| crystal | theory | remark | log10 of the high-pressure-limit rate constant (cm³ molecule⁻¹ s⁻¹) at 100 °C | log10 of the high-pressure-limit rate constant (cm³ molecule⁻¹ s⁻¹) at 200 °C | log10 of the high-pressure-limit rate constant (cm³ molecule⁻¹ s⁻¹) at 300 °C | log10 of the high-pressure-limit rate constant (cm³ molecule⁻¹ s⁻¹) at 400 °C |
|---|---|---|---|---|---|---|
| gas-phase abstraction reaction of Cl atoms with SiH(CH3)3 to give Si(CH3)3 and HCl | transition-state theory with Eckart tunneling on ωB97M-V//ωB97X-D3(BJ) | in ωB97M-V at 300 °C it's limited by collisions, so only an upper bound; overstated, as the saddle lies below the reactants | -9.3 | -9.3 | -9.3 | -9.2 |
| gas-phase proton-transfer reaction SiBr3OCH3 + CH3OH → SiBr2(OCH3)2 + HBr | transition-state theory with Eckart tunneling on ωB97M-V//ωB97X-D3(BJ) | this method missed its lab check on rates | -22.5 | -20.9 | -19.9 | -19.1 |
| gas-phase conversion of HfI4 to Hf(SiCl3)I3 via silylation by SiHCl3 with release of HI | transition-state theory with Eckart tunneling on PBE0-D3(BJ)//ωB97X-D3(BJ) | not checked against measurements | -37.7 | -32.8 | -29.6 | -27.3 |
| gas-phase proton-transfer reaction GeH3NH2 + NH3 → GeH2(NH2)2 + H2 | transition-state theory with Eckart tunneling on r2SCAN-D4//ωB97X-D3(BJ) | the same calculation in ωB97M-V missed its lab check on rates | -36.4 | -31.7 | -28.5 | -26.2 |